DFT results

When Sr3In2As4 in C2/m is calculated with r2SCAN meta-GGA, the average electron effective mass is 0.35 m0.
We ran HSE06 hybrid DFT on NaAlSnPbO$_6$ in R3 and found that its average electron effective mass is 0.28 m0.
We ran r2SCAN meta-GGA on TaNb$_3$N$_4$O$_4$ in Cm (remark: doubtful) and found that its average electron effective mass is 1.45 m0.
We ran rev-vdW-DF2 on AsSeCl in P2$_1$/m and found that its average electron effective mass is 0.29 m0.
When BaCaWO$_3$F$_4$ in Cc is calculated with DFT-LDA (remark: doubtful), the average electron effective mass is 2.10 m0.
When a 2D slab of WMo$_2$S$_5$Te in Cm (2L) is calculated with r²SCAN+D3(BJ), the average electron effective mass is 0.50 m0.
When AsSCl in P3m1 is calculated with PBEsol+D3, the average electron effective mass is 0.54 m0.
When AsNO in Cc is calculated with HSE06 hybrid DFT, the average electron effective mass is 0.50 m0.
We ran r²SCAN+D3(BJ)-ATM on a 2D slab of YPSe$_4$ in P$\bar{1}$ (thickness 1 layer) and found that its average electron effective mass is 0.87 m0.
When CsRb2CdF5 in Immm is calculated with DFT (PBEsol), the average electron effective mass is 0.49 m0.
We ran DFT (PBEsol) on CuAg3Cd2Si2Te8 in C2 (remark: doubtful: the gap is so narrow that the bands may be inverted) and found that its average electron effective mass is 0.04 m0.
We ran DFT-LDA on AuAsO$_4$ in I$\bar{4}$ and found that its average electron effective mass is 2.22 m0.
When TiSiC$_2$ in Pmc2$_1$ is calculated with r2SCAN meta-GGA, the average electron effective mass is 0.97 m0.
We ran DFT (PBEsol) on Cs$_2$ZnSi in Cmcm (remark: doubtful) and found that its average electron effective mass is 0.40 m0.
We ran HSE06 hybrid DFT on a sheet of PbGe2Br6 in C2/m (2 layers) and found that its average electron effective mass is 0.30 m0.
When CsTiSeS$_2$ in P$\bar{1}$ is calculated with DFT (PBEsol) (remark: doubtful), the average electron effective mass is 1.39 m0.